CoIn2Sc3 [No. 123] | PBEsol+SOC | net moment: 0.06 μB per atom
Y4O4IBr3 [Cm] | HSE06+D3(BJ) | volume: 20.8 Å³ per atom